Calculations on Cd3Te2Se in #8 with DFT-r2SCAN yield a formation energy of -0.6 eV per atom.
Calculations on ZrAuAl in F-43m with DFT (LDA) yield a formation energy of -0.7 eV per atom.
Calculations on Ga2Zn2ScSr in #164 with DFT-r2SCAN yield a formation energy of -0.6 eV per atom.
With AM05, we obtain for AlCo3Sc2 in #166 a formation energy of -0.4 eV per atom.